hydroxylated monoclinic ZrO2(-111), with 4.5 bridging OH per nm², reaction [C4H9S]* + MoO2Cl2 → Cl* + [C4H9S]MoO2Cl* at a full inhibitor layer of butanethiol (bound by BuSH + OH* → C4H9S* + H2O; 3.0 per nm²), 1.33 nm² cell, gas at 10 Pa | transition-state theory on ωB97M-V//r²SCAN+rVV10 (remark: not checked against measurements; from a constrained structure, not a true saddle; in the adsorbed product the ligand only bridges to the surface; no saddle was found; the product can fall back, so it assumes a further step that takes 1 s; with estimated vibrations) | lg(r$_{net}$ / s⁻¹) per site, competing pathways excluded, T = 250 °C: 1.5 | lg(r$_{net}$ / s⁻¹) per site, competing pathways excluded, T = 400 °C: 1.2 | lg(r$_{net}$ / s⁻¹) per site, competing pathways excluded, T = 550 °C: -0.7
Cu(111) (clean surface), reaction [C2H3O2]* + Ru(chd)(CO)3 → [C2H3O2]Ru(chd)(CO)2* + CO (Ru(chd)(CO)3 = tricarbonyl(1,3-cyclohexadiene)ruthenium) at a full inhibitor layer of acetic acid (bound by AcOH → C2H3O2* + ½ H2; 6.7 per nm²), 1.48 nm² surface unit cell, gas-phase pressure of 10 Pa | transition-state theory on optB88-vdW//r²SCAN+rVV10 (remark: not checked against measurements; an unconfirmed saddle; with estimated vibrations) | lg(r$_{net}$ / s⁻¹) per site, competing pathways excluded, T = 150 °C: -18.3 | lg(r$_{net}$ / s⁻¹) per site, competing pathways excluded, T = 250 °C: -14.9 | lg(r$_{net}$ / s⁻¹) per site, competing pathways excluded, T = 350 °C: -12.5